PBEsol predicts that SnSi [Pmma] (-3% biaxial strain in the (010) plane, other dimensions held) has a DOS near EF (about ±0.2 eV) of 0.152 states/eV per atom, a total energy per atom referenced to zero strain of 22.14 meV per atom and an average in-plane stress (tensile positive) of -4.732 GPa.